Simulation summary

* GaIn₃As₄ under +2% strain: PBEsol energy relative to the constituent binaries 13.2 meV/atom
* 2H-BN voltage-blocking layer 10 µm thick with 5e16 cm-3 doping: PBEsol energy relative to the constituent binaries 16.4 meV/atom
* 3C-SiC (11 µm thick, doping 7e15 cm⁻³): PBEsol energy relative to the constituent binaries 0.0 meV/atom
* WZ-Ga₃InN₄ layer (thickness d = 8 µm, doping N = 2 × 10¹⁵ cm⁻³): PBEsol energy relative to the constituent binaries 42.6 meV/atom
* InSb: PBEsol energy relative to the constituent binaries 0.0 meV/atom
* doped Al₃GaSb₄ layer (d = 1.45 µm, N = 1·10¹⁵ cm⁻³): PBEsol energy relative to the constituent binaries 3.1 meV/atom
* 20 µm of 2H-BAs, doped to 3e15 cm⁻³: PBEsol energy relative to the constituent binaries 5.1 meV/atom
* 3C-AlGa₃N₄ (20 µm thick, doping 9e15 cm⁻³): PBEsol energy relative to the constituent binaries 11.9 meV/atom
* 0.97 µm thick Ga₃InP₄ layer with a doping concentration of 1 × 10¹⁶ cm⁻³: PBEsol energy relative to the constituent binaries 21.0 meV/atom
* Ga₂In₂AsSb₃ under −2% strain: PBEsol energy relative to the constituent binaries 44.0 meV/atom
* 0.7 µm of AlSb, doped to 1e15 cm⁻³: PBEsol energy relative to the constituent binaries 0.0 meV/atom
* In2PSb: PBEsol energy relative to the constituent binaries 49.7 meV/atom
* In2AsP at −2% strain: PBEsol energy relative to the constituent binaries 5.9 meV/atom
* doped GaAs layer (d = 1.1 µm, N = 1·10¹⁵ cm⁻³): PBEsol energy relative to the constituent binaries 0.0 meV/atom
* GaSb under +0.3% strain: PBEsol energy relative to the constituent binaries 0.0 meV/atom
* 1 × 10¹⁶ cm⁻³ doped 4H-GaN with a thickness of 7 µm: PBEsol energy relative to the constituent binaries 3.4 meV/atom